DFT (PBEsol) predicts that PbGe$_{3}$ [#186] has an a of 4.213 angstrom and a length of lattice vector c of 14.02 angstrom.

HSE06@PBE predicts that HfZrO$_{4}$ (010) [#59] (d$_{slab}$ = 7.1 Å) has an EA of 1.60 eV.

DFT (PBE) predicts that a neutral Ti vacancy (4-fold site) in Ti2Ni2AlP [R3m] (24-atom cell) has an average outward displacement of the defect's nearest neighbors of -0.028 angstrom and a maximum atomic displacement in the host lattice of 0.061 angstrom.

DFT (PBE) predicts that Ti$_{6}$BGaSi [#174] has a mean atomic volume of 15.1 Å³ per atom.

DFT (PBE) predicts that rocksalt AlN (001) (d$_{slab}$ = 6.1 Å) has a γ$_{surf}$ of 1.33 J/m².

DFT (PBEsol) gives chalcopyrite-type ZnGeP$_{2}$ (110) (d$_{slab}$ = 3.8 Å) a computed E$_{g}$ (direct) of 1.370 eV. In experiments on bulk ZnGeP2 (I-42d), the smallest direct gap is 2.39 eV (300 K, reflectance spectra).

DFT-LDA gives In$_{2}$PAs [#115] a computed energy of the lowest unoccupied state relative to the highest occupied state of 0.103 eV and a computed widest band gap in the vicinity of the Fermi level of 0.262 eV.

DFT (PBEsol) predicts that a neutral Cu-on-Se antisite in Cu3Se2 [Cm] (30-atom cell) has an average outward displacement of the defect's nearest neighbors of 0.001 angstrom and a maximum atomic displacement in the host lattice of 0.210 angstrom.

DFT (PBEsol) gives Ga$_{2}$Se$_{3}$ (0001) [#178] (d$_{slab}$ = 16.0 Å) a mean nearest-neighbour (NN) spacing of 2.400 angstrom, a slab thickness d between the centres of the outermost atoms of 13.51 angstrom and a shortest nearest-neighbor distance of 2.360 angstrom.

AM05 gives the (100) surface of GeAs [I4mm] (13.1 Å film) (remark: doubtful: it includes the strain energy of another functional's geometry) a γ$_{surf}$ of 0.65 J/m².

DFT (PBEsol) gives a zinc-for-silicon substitution in TiGeSi [#22] (substitution level 1/12) a substitutional energy of 0.99 eV.

DFT (PBE) predicts that ZnAlInSe$_{4}$ [#82] has an elastic stiffness constant C$_{44}$ of 24.68 GPa, a highest zone-center phonon frequency of the computed cell of 346.9 1/cm, an alloy formation enthalpy from the I$\bar{4}$ parent compounds ZnIn$_{2}$Se$_{4}$ and ZnAl$_{2}$Se$_{4}$ of 1.879 meV atom⁻¹, a polycrystalline Poisson's ratio ν (Hill average) of 0.253, a longitudinal acoustic velocity (polycrystalline average) of 3.581 km s⁻¹ and a polycrystalline transverse sound velocity of 2.059 km s⁻¹.

r2SCAN meta-GGA predicts that a sulfur-for-nitrogen substitution (site 4 of 4) in Sn$_{3}$N$_{4}$ [#159] (substitution level 1/16) has a substitutional energy of -0.02 eV.

r2SCAN meta-GGA gives an ultrathin sheet of PbSi$_{3}$C$_{3}$Sn [#156] (2 ML) (remark: doubtful) a work function of 4.09 eV.

HSE06@PBE gives Cs$_{2}$SiF$_{6}$ (110) [#225] (d$_{slab}$ = 12.5 Å) an ionisation energy of 9.53 eV.

DFT (PBE) gives Al$_{7}$P$_{3}$Sb$_{2}$As$_{2}$ [#1] a harmonic mean of the directional hole effective masses of 0.315 mₑ and an alloy formation enthalpy from the C2 parent compounds Al$_{7}$P$_{3}$As$_{4}$ and Al$_{7}$P$_{3}$Sb$_{4}$ of 9.505 meV atom⁻¹.